DFT results

compound, symmetry, system, theory, remark, result
SrCaO2, P4/mmm, -, PBEsol, without LO-TO splitting, highest optical phonon frequency at Γ 377 cm⁻¹
Ba₂In₂O₅, P2₁/c, in the unit cell of Ba₂Bi₂O₅, PBEsol, without LO-TO splitting, highest optical phonon frequency at Γ 623 cm⁻¹
Pd2AuSn2, P-3m1, -, WC, -, computed bandgap energy 0.00 eV
AgAuCuNbTe₄, P222, -, r2SCAN, -, lowest zone-center optical phonon frequency (negative if imaginary) 40.03 cm⁻¹
Ge4S2SeTe, C2/m, -, LC-ωPBE, doubtful, computed bandgap energy 3.93 eV
Sc₃YAl₂N₆, P3̄m1, -, r2SCAN, -, effective mass of electrons 0.34 m₀
MgZnTh₂N₄, Pmm2, -, r2SCAN, -, volume per atom 15.7 Å^3/atom
Ga₃AlPAs₃, Pmm2, under biaxial strain of +0.5% in the (001) plane, r2SCAN+D4, without LO-TO splitting, highest optical phonon frequency at Γ 422 cm⁻¹
CSi₃, P6̄m2, -, PBEsol, -, volume per atom 14.5 Å^3/atom
Li₂Pb₂Se₃, C2/m, -, r2SCAN, without LO-TO splitting, highest optical phonon frequency at Γ 369 cm⁻¹
Ga₆P₅As, P4̄m2, -, r2SCAN, -, "lowest zone-center optical phonon frequency (negative if imaginary) 66.67 cm⁻¹; directionally averaged lattice thermal conductivity κL at 300 K 48.39 W/(m·K); basal-plane (⊥ c) lattice thermal conductivity at T = 300 K 53.92 W/(m·K); κL,c(300 K) 37.32 W/(m·K); orientation-averaged phonon thermal conductivity at 300 K for isotopically pure material 50.58 W/(m·K)"
Ni₅In, C2/m, -, PET-OMat-S (machine-learned potential), -, G_VRH 61.44 GPa; Hill-averaged Young's modulus 164.3 GPa; ν_VRH 0.337; longitudinal wave speed cL in a polycrystal 5.205 km/s; isotropic aggregate VS 2.580 km/s; Debye temperature derived from elastic moduli 374.1 K